Simulation summary

gaseous Si2Me6, name: hexamethyldisilane | ωB97X-D3(BJ) | r(Si-C) (center to ligand) 1.881 angstrom | Si–Si separation 2.331 angstrom | C-Si-C angle (at the central atom) 109 degrees | C-Si-Si angle (at the central atom) 110 degrees
gaseous Si(tBu)F3 | PBE0-D3(BJ) | interatomic distance between the central silicon atom and the carbon atom of the ligand 1.850 angstrom | interatomic distance between the central silicon atom and the fluorine atom of the ligand 1.582 angstrom | IAO partial charge of the central Si atom 1.91 e | QTAIM charge on the central Si 3.19 e
first transition state in the aqueous oxidation of the Si-C bond of Si(OSiH3)3-CH3 (a cluster model of a low-k organosilicate) by peracetic acid, 3 further explicit waters, etchant at 1 mol/L, multistep oxidation; at this point: Si-O forms and 3 H transfers | B3LYP-D4/C-PCM | length of the Si–C bond to the leaving group 1.868 angstrom | modulus of the imaginary frequency ω$_{i}$ 555 cm⁻¹ | d(Si–O) of the forming bond 1.946 angstrom | angle θ between the incipient bond and the bond to the leaving group (LG) 91 degrees
gaseous SiMe2I⁻, singlet, anion of: iododimethylsilicon | ωB97X-D3(BJ) | r(Si-C) (center to ligand) 1.935 angstrom | Si–I distance 2.644 angstrom | C–Si–C valence angle 97 degrees | C–Si–I angle 95 degrees
reaction of SiH(CH$_{3}$)$_{3}$ with CH$_{3}$OH to form SiH(CH$_{3}$)$_{2}$(OCH$_{3}$) and CH$_{4}$ in the gas phase | ωB97X-D3(BJ) | reacting Si-C bond length in reactant 1 1.87 angstrom | Si-C Mayer BO (reacting bond, reactant 1) 1.11 | net charge on the Si atom in reactant 1 by Hirshfeld partitioning 0.36 e | reacting H-O bond distance in reactant 2 0.96 angstrom | Mayer bond order of the second reactant's reacting hydrogen–oxygen bond 0.98
intermediate in the aqueous oxidation of the Si-C bond of Si(OH)3-CH2SiH3 (a cluster model of SiC or SiCO) by HO2⁻, 3 further explicit waters, etchant at 1 mol/L, multistep oxidation; at this point: adduct | B3LYP-D4/C-PCM | length of the Si–C bond to the leaving group 1.886 angstrom
gaseous SiMe(OSiH3)⁺, doublet, cation of: methyl(siloxo)silicon | ωB97X-D3(BJ) | r(Si-C) (center to ligand) 1.859 angstrom | r(Si-O) (center to ligand) 1.558 angstrom | C-Si-O angle (at the central atom) 117 degrees
product complex of the gas-phase reaction Hf(CH3)2Cp2 + SiCl(OSiH3)3 → Hf(CH3)Cp2Cl + Si(CH3)(OSiH3)3, singlet; second reactant: a molecular model of a chloride; surface modeled: silica | ωB97X-D3(BJ) | d(Si–C) for the bond formed by the reaction 1.84 angstrom | MBO(Si–C) for the bond formed during the reaction 1.21
the first transition state in the aqueous cleavage of the Si-C bond of Si(OH)2F-CH2SiH3 (a cluster model of SiC or SiCO) by F⁻, 3 further explicit waters, etchant at 1 mol/L, associative path; at this point: Si-F forms | B3LYP-D4/C-PCM | length of the Si–C bond to the leaving group 1.855 angstrom | modulus of the imaginary frequency ω$_{i}$ 154 cm⁻¹ | d(Si–F) of the forming bond 2.333 angstrom | angle θ between the incipient bond and the bond to the leaving group (LG) 84 degrees
intermediate in the aqueous cleavage of the Si-C bond of Si(OH)3-CH2SiH3 (a cluster model of SiC or SiCO) by OH⁻, 1 further explicit water, etchant at 1 mol/L, associative path; at this point: adduct | B3LYP-D4/C-PCM | length of the Si–C bond to the leaving group 1.895 angstrom
gaseous SiMe3⁺, singlet, cation of: trimethylsilyl radical | ωB97X-D3(BJ) | r(Si-C) (center to ligand) 1.821 angstrom | C–Si–C valence angle 120 degrees
intermediate in the aqueous oxidation of the Si-C bond of Si(OH)3-CH2SiH3 (a cluster model of SiC or SiCO) by H2SO5, 3 further explicit waters, etchant at 1 mol/L, its parts already together, multistep oxidation; at this point: adduct | B3LYP-D4/C-PCM | length of the Si–C bond to the leaving group 1.866 angstrom
gaseous Si(vinyl)(NMe2)3 | PBE0-D3(BJ) | interatomic distance between the central silicon atom and the carbon atom of the ligand 1.865 angstrom | interatomic distance between the central silicon atom and the nitrogen atom of the ligand 1.720 angstrom | IAO partial charge of the central Si atom 1.41 e | QTAIM charge on the central Si 3.09 e
gaseous SiMe(OMe)3⁺, doublet, cation of: trimethoxy(methyl)silane | ωB97X-D3(BJ) | r(Si-C) (center to ligand) 1.817 angstrom | minimum center–ligand bond length r(Si–O) 1.595 angstrom | max. central atom-ligand distance d(Si-O) 1.685 angstrom | minimum bond angle θ(C–Si–O) 112 degrees | widest C–Si–O angle 121 degrees | smallest oxygen–silicon–oxygen angle 88 degrees
third transition state in the aqueous cleavage of the Si-C bond of Si(OH)3-C≡CH (a cluster model of a low-k film, as made or after a plasma) by F⁻, 3 further explicit waters, etchant at 1 mol/L, associative path; at this point: 2 H transfers | B3LYP-D4/C-PCM | length of the Si–C bond to the leaving group 3.786 angstrom | modulus of the imaginary frequency ω$_{i}$ 674 cm⁻¹
the first transition state in the aqueous cleavage of the Si-C bond of Si(OH)3-C(SiH3)3 (a cluster model of SiC or SiCO) by HF, 3 further explicit waters, etchant at 1 mol/L, associative path; at this point: Si-F forms | B3LYP-D4/C-PCM | length of the Si–C bond to the leaving group 1.909 angstrom | modulus of the imaginary frequency ω$_{i}$ 163 cm⁻¹ | d(Si–F) of the forming bond 2.114 angstrom | angle θ between the incipient bond and the bond to the leaving group (LG) 180 degrees
gaseous SiPhF2⁺, singlet, cation of: difluoro(phenyl)silicon | ωB97X-D3(BJ) | r(Si-C) (center to ligand) 1.761 angstrom | r(Si-F) (center to ligand) 1.544 angstrom | C–Si–F angle 123 degrees | F–Si–F valence angle 113 degrees
gaseous SiMe(OEt)2, name: diethoxo(methyl)silicon | ωB97X-D3(BJ) | r(Si-C) (center to ligand) 1.864 angstrom | r(Si-O) (center to ligand) 1.652 angstrom | C–Si–O angle 106 degrees | O–Si–O valence angle 113 degrees
transition state of the gas-phase reaction RuCp2 + SiF(OSiH3)3 → RuCpF + Si(OSiH3)3(cyclo[CHCHCHCHCH]), singlet path, step 1 of 2; second reactant: a molecular model of a fluoride; surface modeled: silica | ωB97X-D3(BJ) | d(Si–C) for the bond formed by the reaction 2.02 angstrom | MBO(Si–C) for the bond formed during the reaction 0.75
second transition state in the aqueous cleavage of the Si-C bond of Si(OH)3-CH2SiH3 (a cluster model of SiC or SiCO) by HF, 2 further explicit waters, etchant at 1 mol/L, dissociative path; at this point: Si-F forms and 2 H transfers | B3LYP-D4/C-PCM | length of the Si–C bond to the leaving group 3.751 angstrom | modulus of the imaginary frequency ω$_{i}$ 112 cm⁻¹ | d(Si–F) of the forming bond 2.703 angstrom | angle θ between the incipient bond and the bond to the leaving group (LG) 139 degrees
product complex of the gas-phase reaction HfCpCl3 + Si(CH3)(OSiH3)3 → Hf(CH3)Cl3 + Si(OSiH3)3(cyclo[CHCHCHCHCH]), singlet; second reactant: a molecular model of a methyl; surface modeled: a low-k organosilicate | ωB97X-D3(BJ) | d(Si–C) for the bond formed by the reaction 1.86 angstrom | MBO(Si–C) for the bond formed during the reaction 1.01
the first transition state in the aqueous cleavage of the Si-C bond of Si(OH)F2-CH3 (a cluster model of a low-k organosilicate) by acid hydrolysis with H3O⁺, 3 further explicit waters, etchant at 1 mol/L, associative path; at this point: Si-O forms and H transfer | B3LYP-D4/C-PCM | length of the Si–C bond to the leaving group 1.848 angstrom | modulus of the imaginary frequency ω$_{i}$ 411 cm⁻¹ | d(Si–O) of the forming bond 2.028 angstrom | angle θ between the incipient bond and the bond to the leaving group (LG) 87 degrees
the transition state of the gas-phase reaction CoCp(CO)2 + SiCl(OSiH3)3 → CoCl(CO)2 + Si(OSiH3)3(cyclo[CHCHCHCHCH]), singlet path; second reactant: a molecular model of a chloride; surface modeled: silica | ωB97X-D3(BJ) | bond-forming Si···C distance 1.98 angstrom | Mayer bond index for the forming Si-C bond 0.79
intermediate in the aqueous oxidation of the Si-C bond of Si(OSiH3)3-CH3 (a cluster model of a low-k organosilicate) by H2O2, 3 further explicit waters, etchant at 1 mol/L, multistep oxidation; at this point: adduct | B3LYP-D4/C-PCM | length of the Si–C bond to the leaving group 1.875 angstrom